{"compound": "Ru", "space_group": "P6_3/mmc", "system": "cleavage through a sheet of Be on Ru sites in the (0001) plane, Be coverage 3.95 atoms nm⁻² or 1 per 4 primitive 1×1 cells, no net cell charge, cleavage through a 2.13 Å interlayer gap", "method": "r2SCAN", "traction (at a rigid opening of 2.2 Å) [GPa]": 7.15}
{"compound": "Al", "space_group": "Fm-3m", "system": "cleavage through a sheet of Au on Al sites in the (111) plane, Au coverage 3.63 atoms nm⁻² or 1 per 4 primitive 1×1 cells, no net cell charge, cleavage through a 2.30 Å interlayer gap", "method": "r2SCAN", "traction (at a rigid opening of 0.25 Å) [GPa]": 10.5, "traction (at a rigid opening of 0.45 Å) [GPa]": 12.7, "traction (at a rigid opening of 0.65 Å) [GPa]": 11.9, "traction (at a rigid opening of 0.9 Å) [GPa]": 9.32, "traction (at a rigid opening of 1.4 Å) [GPa]": 5.30, "traction (at a rigid opening of 2.2 Å) [GPa]": 2.26}
{"compound": "MgO (magnesium oxide)", "space_group": "Fm-3m", "system": "cleavage on the (210) plane, cleavage across an interplanar gap of 0.94 Å, exposing Mg and O atoms on each side", "method": "r2SCAN", "traction (at a rigid opening of 1.05 Å) [GPa]": 21.6, "traction (at a rigid opening of 1.4 Å) [GPa]": 15.0, "traction (at a rigid opening of 1.9 Å) [GPa]": 8.14, "traction (at a rigid opening of 2.6 Å) [GPa]": 3.25, "traction (at a rigid opening of 3.6 Å) [GPa]": 0.76}
{"compound": "Si", "space_group": "Fd-3m", "system": "cleavage through a sheet of Ge on Si sites in the (100) plane, Ge coverage 1.69 atoms nm⁻² or 1 per 4 primitive 1×1 cells, no net cell charge, cleavage through a 1.36 Å interlayer gap", "method": "r2SCAN", "traction (at a rigid opening of 0.25 Å) [GPa]": 20.8, "traction (at a rigid opening of 0.45 Å) [GPa]": 31.1, "traction (at a rigid opening of 0.58 Å) [GPa]": 32.7, "traction (at a rigid opening of 0.65 Å) [GPa]": 32.5, "traction (at a rigid opening of 0.9 Å) [GPa]": 26.9, "traction (at a rigid opening of 1.4 Å) [GPa]": 17.5}
{"compound": "Rh", "space_group": "Fm-3m", "system": "cleavage through a sheet of Mg on Rh sites in the (111) plane, Mg coverage 4.0 atoms nm⁻² or 1 per 4 primitive 1×1 cells, no net cell charge, cleavage through a 2.19 Å interlayer gap", "method": "r2SCAN", "traction (at a rigid opening of 0.25 Å) [GPa]": 26.9, "traction (at a rigid opening of 0.45 Å) [GPa]": 32.2, "traction (at a rigid opening of 0.49 Å) [GPa]": 32.3, "traction (at a rigid opening of 0.65 Å) [GPa]": 30.9, "traction (at a rigid opening of 0.9 Å) [GPa]": 25.7, "traction (at a rigid opening of 1.4 Å) [GPa]": 14.8}
{"compound": "Co", "space_group": "P6_3/mmc", "system": "cleavage through a sheet of Pd on Co sites in the (0001) plane, Pd coverage 4.78 atoms nm⁻² or 1 per 4 primitive 1×1 cells, no net cell charge, cleavage through a 1.98 Å interlayer gap", "method": "PBEsol", "traction (at a rigid opening of 0.25 Å) [GPa]": 27.3, "traction (at a rigid opening of 0.45 Å) [GPa]": 33.6, "traction (at a rigid opening of 0.52 Å) [GPa]": 34.1, "traction (at a rigid opening of 0.65 Å) [GPa]": 33.1, "traction (at a rigid opening of 0.9 Å) [GPa]": 28.3, "traction (at a rigid opening of 1.4 Å) [GPa]": 16.6}
{"compound": "TiSi2", "space_group": "Fddd", "system": "cleavage on the (001) plane, C54 structure, axes b < a < c, cut between atomic planes 2.13 Å apart, with Ti and Si outermost on both sides", "method": "r2SCAN", "traction (at a rigid opening of 0.15 Å) [GPa]": 20.3, "traction (at a rigid opening of 0.3 Å) [GPa]": 31.3, "traction (at a rigid opening of 0.45 Å) [GPa]": 35.4, "traction (at a rigid opening of 0.51 Å) [GPa]": 35.7, "traction (at a rigid opening of 0.6 Å) [GPa]": 35.0, "traction (at a rigid opening of 0.8 Å) [GPa]": 29.1}
{"compound": "In", "space_group": "I4/mmm", "system": "cleavage on the (100) plane, body-centred tetragonal structure, cut between atomic planes 1.61 Å apart", "method": "r2SCAN", "remark": "in r2SCAN the structure is unstable, or nearly so, even before it's strained", "traction (at a rigid opening of 1.05 Å) [GPa]": 3.59, "traction (at a rigid opening of 1.4 Å) [GPa]": 3.04, "traction (at a rigid opening of 1.9 Å) [GPa]": 2.16, "traction (at a rigid opening of 2.6 Å) [GPa]": 1.19, "traction (at a rigid opening of 3.6 Å) [GPa]": 0.40}
{"compound": "TaC", "space_group": "Fm-3m", "system": "cleavage on the (100) plane, cut between atomic planes 2.23 Å apart, with Ta and C outermost on both sides", "method": "r2SCAN", "traction (at a rigid opening of 1.05 Å) [GPa]": 18.3, "traction (at a rigid opening of 1.4 Å) [GPa]": 10.6, "traction (at a rigid opening of 1.9 Å) [GPa]": 5.14, "traction (at a rigid opening of 2.6 Å) [GPa]": 2.40, "traction (at a rigid opening of 3.6 Å) [GPa]": 0.86}
{"compound": "Al2O3 (aluminum oxide)", "space_group": "R-3c", "system": "cleavage on the (0001) plane, corundum lattice, split between atomic layers spaced by 0.48 Å, exposing aluminum on each side", "method": "r2SCAN", "traction (at a rigid opening of 0.15 Å) [GPa]": 30.4, "traction (at a rigid opening of 0.3 Å) [GPa]": 47.1, "traction (at a rigid opening of 0.45 Å) [GPa]": 54.2, "traction (at a rigid opening of 0.54 Å) [GPa]": 55.1, "traction (at a rigid opening of 0.6 Å) [GPa]": 54.7, "traction (at a rigid opening of 0.8 Å) [GPa]": 50.4}
{"compound": "Ga2O3 (gallium oxide)", "space_group": "C2/m", "system": "cleavage on the (001) plane, β-Ga2O3 structure, b < c < a, β = 104°, cleaved between atomic layers 0.71 Å apart, both surfaces O-terminated", "method": "r2SCAN", "traction (at a rigid opening of 1.05 Å) [GPa]": 25.0, "traction (at a rigid opening of 1.4 Å) [GPa]": 16.9, "traction (at a rigid opening of 1.9 Å) [GPa]": 8.87, "traction (at a rigid opening of 2.6 Å) [GPa]": 3.53, "traction (at a rigid opening of 3.6 Å) [GPa]": 0.69}
{"compound": "Al3Sc", "space_group": "Pm-3m", "system": "cleavage on the (100) plane, L12 structure, cut between atomic planes 2.04 Å apart, with Al and Sc outermost on one side and Al on the other", "method": "r2SCAN", "traction (at a rigid opening of 1.05 Å) [GPa]": 17.6, "traction (at a rigid opening of 1.4 Å) [GPa]": 11.1, "traction (at a rigid opening of 1.9 Å) [GPa]": 4.08, "traction (at a rigid opening of 2.6 Å) [GPa]": 1.32, "traction (at a rigid opening of 3.6 Å) [GPa]": 0.53}
{"compound": "WSi2 (tungsten silicide)", "space_group": "I4/mmm", "system": "cleavage on the (110) plane, C11b phase, cleavage at an interlayer spacing of 2.27 Å, mixed W/Si termination on both faces", "method": "r2SCAN", "traction (at a rigid opening of 1.05 Å) [GPa]": 28.7, "traction (at a rigid opening of 1.4 Å) [GPa]": 17.9, "traction (at a rigid opening of 1.9 Å) [GPa]": 7.25, "traction (at a rigid opening of 2.6 Å) [GPa]": 2.52, "traction (at a rigid opening of 3.6 Å) [GPa]": 0.66}
{"compound": "Cu", "space_group": "Fm-3m", "system": "cleavage on the (310) plane, bulk interplanar distance at the cut d = 0.56 Å", "method": "r2SCAN", "traction (at a rigid opening of 1.4 Å) [GPa]": 14.7, "traction (at a rigid opening of 1.9 Å) [GPa]": 9.09, "traction (at a rigid opening of 2.6 Å) [GPa]": 4.13, "traction (at a rigid opening of 3.6 Å) [GPa]": 1.20}
{"compound": "CSi", "space_group": "F-43m", "system": "cleavage on the (111) plane, complementary Si- and C-terminated surfaces, initial interplanar distance 1.89 Å at the cleavage plane", "method": "r2SCAN", "traction (at a rigid opening of 0.15 Å) [GPa]": 35.8, "traction (at a rigid opening of 0.3 Å) [GPa]": 52.0, "traction (at a rigid opening of 0.45 Å) [GPa]": 57.5, "traction (at a rigid opening of 0.51 Å) [GPa]": 57.8, "traction (at a rigid opening of 0.6 Å) [GPa]": 57.2, "traction (at a rigid opening of 0.8 Å) [GPa]": 52.7}
{"compound": "HfN (hafnium nitride)", "space_group": "Fm-3m", "system": "cleavage on the (100) plane, cleavage across an interplanar gap of 2.26 Å, exposing Hf and N atoms on each side", "method": "r2SCAN", "traction (at a rigid opening of 0.15 Å) [GPa]": 22.8, "traction (at a rigid opening of 0.3 Å) [GPa]": 31.6, "traction (at a rigid opening of 0.45 Å) [GPa]": 33.0, "traction (at a rigid opening of 0.6 Å) [GPa]": 30.7, "traction (at a rigid opening of 0.8 Å) [GPa]": 24.8, "traction (at a rigid opening of 1.05 Å) [GPa]": 14.7}